DFT results

r²SCAN predicts that a neutral In-on-Sc antisite in hexagonal ScInAl (space group P$\bar{6}$m2) (36-site supercell) has a mean outward relaxation of the nearest neighbours around the defect of -0.005 Å and a maximum host-atom displacement Δr$_{max}$ of 0.103 Å.
WC gives a tetragonal Ba$_{2}$CuO$_{4}$(001) slab (space group I4/mmm) (t$_{film}$ = 12.8 Å) a surface energy per unit area of 0.4 J/m².
LDA gives a neutral missing Al atom (6-fold site) in orthorhombic Sc$_{3}$CoAl$_{5}$ (space group Amm2) (36-site supercell) a DOS within ~0.4 eV of E$_{F}$ of 0.672 states/eV per atom.
HISS predicts that an orthorhombic Ag$_{2}$CrGaF$_{8}$(010) slab (space group Cmmm) (t$_{film}$ = 3.8 Å) has an ionisation energy of 8.9 eV.